Within HSE06-D3(BJ)//r2SCAN+rVV10, the reaction Cl* + PH2(tBu) → H* + PH(tBu)Cl (PH2(tBu) = (tert-butyl)phosphine) on 2×1 reconstruction of the Si0.5Ge0.5 (100) surface terminated with one chlorine per dimerized atom (lateral cell area: 1.22 nm²) (remark: not checked against measurements; one random arrangement of the alloy) is found to have a final-state energy with products adsorbed, relative to reactants at infinite separation of -0.04 eV, a reaction energy to the fully separated products, referenced to the separated reactants of 0.47 eV and a product desorption energy of 0.51 eV. HfCl4 adsorbed on a full inhibitor layer of butanoic acid (bound by nPrCOOH + OH* → C4H7O2* + H2O; 5.0 per nm²) on amorphous HfO2 surface bearing 6.7 OH groups per nm² (1.19 nm² periodic slab, gas held at 10 Pa) was studied in transition-state theory on optB88-vdW//r2SCAN+rVV10 (remark: not checked against measurements; one patch of a glass that a learned potential made; with estimated vibrations), where its log10 of the equilibrium fractional coverage of the molecular (non-dissociated) precursor state at 250 °C, ignoring its reactions equals -7.4. Tetrakis(dimethylamido)hafnium adsorbed on a full inhibitor layer of (tert-butyl)(dimethylamino)dimethylsilane (bound by SiMe2(tBu)(NMe2) → SiC8H20N* + ½ H2; 2.0 per nm²) on clean W(110) (lateral cell area: 1.48 nm²) was studied in r2SCAN+rVV10, where its minimum Hf(molecule)–C(inhibitor) distance equals 3.78 Å, its elevation of the precursor's Hf above the highest non-hydrogen atom of the undisturbed layer equals 2.2 Å and its net Bader charge of the adsorbed molecule equals 0.01 e. Within transition-state theory on rev-vdW-DF2//r2SCAN+rVV10, the reaction Mo(cht)(CO)2* + H2 → Mo(cht)(CO)2(H2) (which leaves the surface) on AlN(0001), with NH2 on three in four of the top Al atoms and NH3 on the rest, carrying the product of Mo(cht)(CO)3 → Mo(cht)(CO)2* + CO (1.00 nm² periodic slab, gas held at 10 Pa) (remark: not checked against measurements; a higher saddle may lie on the way; an unconfirmed saddle; the polar slab has an unscreened field) is found to have an activation energy for reaction out of the adsorbed state from the Arrhenius equation at 250 °C of 0.65 eV, a lg(k/s⁻¹) for the reaction starting from the adsorbed state, 250 °C of 5.3 and a log10 of the reaction probability per surface collision at 250 °C of -7.1. Within r2SCAN+rVV10, a full inhibitor layer of (dimethylamino)trimethylsilane (bound by SiMe3(NMe2) → SiC5H14N* + ½ H2) on clean Rh(111) (0.99 nm² supercell, coverage of 2.0 molecules/nm²) is found to have a widest opening diameter with the most weakly bound molecule removed of 4.9 Å, a fractional surface coverage by the molecules' van der Waals spheres of 0.81, a largest gap diameter of 3.1 Å and an average elevation of the molecules' outermost atoms above the surface of 5.4 Å. The reaction HfCp(NMe2)3 → Hf(C5H5)(NMe2)2* + NMe2* (HfCp(NMe2)3 = (cyclopentadienyl)tris(dimethylamido)hafnium) on bare NiAl(110) (0.92 nm² cell, gas at 10 Pa) was studied in transition-state theory on r2SCAN+rVV10 (remark: this method missed its lab check on sticking probabilities; crowded by its periodic images; the saddle may be that of another motion), where its log10 of the frequency factor for reaction of the adsorbed molecule in s⁻¹ at 250 °C equals 13.4 and its lg(k/s⁻¹) for the reaction starting from the adsorbed state, 250 °C equals 8.2. Within transition-state theory on HSE06-D3(BJ)//r2SCAN+rVV10, the reaction Ru(tmm)(CO)3 → Ru(tmm)(CO)2* + CO (Ru(tmm)(CO)3 = tricarbonyl(trimethylenemethane)ruthenium) at a full inhibitor layer of butylphosphonic acid (bound by BuPO3H2 → PC4H10O3* + H*; 2.8 per nm²) on wurtzite CoO(0001) with 5.7 bridging OH per nm² (a model of cobalt's native oxide) (1.40 nm² cell, gas at 10 Pa) (remark: not checked against measurements; with estimated vibrations) is found to have a lg(k/s⁻¹) for the reaction starting from the adsorbed state, 250 °C of -9.9. Within ωB97M-V//r2SCAN+rVV10, the reaction N-H* + Ni(dmap)2 → N-Ni(dmap)* + Hdmap (Ni(dmap)2 = bis(1-dimethylamino-2-propoxo)nickel) on amorphous Si3N4 with 4.3 NH2 and 4.3 NH per nm² (2.33 nm² cell) (remark: r2SCAN+rVV10 missed its lab check on barriers; a structure isn't fully relaxed; its edge-sharing tetrahedra may be unusually reactive; its electronic state is in doubt; one patch of a glass that a learned potential made; the slab has a lower form) is found to have a transition-state level, with the zero of energy at the separated reactants of -0.22 eV. The reaction MoO2Br* + H2 → (MoO2Br·H2)* (with its H-H bond parted) on a-MoO3 (4.1 OH nm⁻²), modelling the native oxide of molybdenum, bearing the surface product of O-H* + MoO2Br2 → O-MoO2Br* + HBr (lateral cell area: 1.46 nm²) was studied in r2SCAN+rVV10 (remark: one patch of a glass that a learned potential made; the path was followed in a higher electronic state; the precursor's own reaction is doubtful), where its length of the new H-O bond in the product (shorter of two) equals 0.97 Å and its length of the new H-O bond in the product (longer of two) equals 0.98 Å. The reaction C2H3O2* + H2 → AcOH + H* at a full inhibitor layer of acetic acid (bound by AcOH → C2H3O2* + ½ H2; 6.8 per nm²) on clean Co(0001) (lateral cell area: 1.47 nm²) was studied in r2SCAN+rVV10 (remark: this method missed its lab check on layers' densities and losses; includes a rearrangement of the surface), where its barrier height measured from the adsorbed state equals 0.28 eV. Bis(2,4-dimethylpentadienyl)ruthenium adsorbed on a full inhibitor layer of aniline (bound by aniline → C6H6N* + ½ H2; 5.4 per nm²) on clean Cu(111) (1.48 nm² periodic slab, gas held at 10 Pa) was studied in transition-state theory on r2SCAN+rVV10 (remark: not checked against measurements; with estimated vibrations), where its log10 of the equilibrium fractional coverage of the molecular (non-dissociated) precursor state at 250 °C, ignoring its reactions equals -10.9. The reaction C3H9Si* + H2O → C3H10OSi + H* at a full inhibitor layer of (dimethylamino)trimethylsilane (bound by SiMe3(NMe2) + H* → SiC3H9* + C2H7N; 2.5 per nm²) on disordered RuO2 layer on Ru(0001), with 3.8 OH per nm² (a model of ruthenium's native oxide) (1.57 nm² cell) was studied in r2SCAN+rVV10 (remark: this method missed its lab check on layers' densities and losses; a higher saddle may lie on the way; a lower path may exist; one patch of a glass that a learned potential made), where its barrier height measured from the adsorbed state equals 2.06 eV and its transition-state level, with the zero of energy at the separated reactants equals 1.11 eV. The reaction O-H* + AlH3(NMe3) → O-AlH2(NMe3)* + H2 (AlH3(NMe3) = trihydrido(trimethylamine)aluminium) on amorphous SiO2 surface bearing 4.1 OH groups per nm² (1.45 nm² periodic slab, gas held at 10 Pa) was studied in transition-state theory on HSE06-D3(BJ)//r2SCAN+rVV10 (remark: r2SCAN+rVV10 missed its lab check on sticking probabilities; one patch of a glass that a learned potential made; the slab has a lower form), where its log10 of the site-normalised net rate (s⁻¹) at 150 °C, parallel reactions not considered equals 4.4, its log10 of the site-normalised net rate (s⁻¹) at 250 °C, parallel reactions not considered equals 4.4, its log10 of the site-normalised net rate (s⁻¹) at 350 °C, parallel reactions not considered equals 4.3 and its log10 of the site-normalised net rate (s⁻¹) at 450 °C, parallel reactions not considered equals 4.1. Within transition-state theory on r2SCAN+rVV10, the reaction MoCl5 → MoCl4* + Cl* at a full inhibitor layer of (dimethylamino)trimethylsilane (bound by SiMe3(NMe2) + H* → SiC3H9* + C2H7N; 3.9 per nm²) on amorphous Ta2O5 surface bearing 4.7 OH groups per nm² (1.27 nm² periodic slab, gas held at 10 Pa) (remark: not checked against measurements; from a constrained structure, not a true saddle; includes a rearrangement of the surface; one patch of a glass that a learned potential made; the slab has a lower form; with estimated vibrations) is found to have a log10 of the frequency factor for reaction of the adsorbed molecule in s⁻¹ at 400 °C of 12.4. The reaction N-H* + MoO2Cl2 → N-MoO2Cl* + HCl on Si(100)-2×1 fully covered by H–Si–Si–NH2 dimers with the same orientation along the row (lateral cell area: 1.18 nm²) was studied in optB88-vdW//r2SCAN+rVV10 (remark: r2SCAN+rVV10 missed its lab check on barriers), where its barrier height measured from the adsorbed state equals 0.52 eV and its transition-state level, with the zero of energy at the separated reactants equals -0.70 eV. Within transition-state theory on optB88-vdW//r2SCAN+rVV10, the reaction Ru(tmm)(CO)3 → Ru(tmm)(CO)2* + CO* (Ru(tmm)(CO)3 = tricarbonyl(trimethylenemethane)ruthenium) at a full inhibitor layer of phenylphosphonic acid (bound by PhPO3H2 → PC6H6O3* + ½ H2; 4.5 per nm²), less one molecule per cell, on bare (100) face of TiN (1.78 nm² periodic slab, gas held at 10 Pa) (remark: not checked against measurements; a higher saddle may lie on the way; from a constrained structure, not a true saddle; with estimated vibrations) is found to have an activation energy for reaction out of the adsorbed state from the Arrhenius equation at 250 °C of 2.70 eV, a lg(k/s⁻¹) for the reaction starting from the adsorbed state, 250 °C of -14.7, a decadic logarithm of the reverse reaction rate constant, k in s⁻¹, at 250 °C of -9.7 and a log10 of the reaction probability per surface collision at 250 °C of -26.3.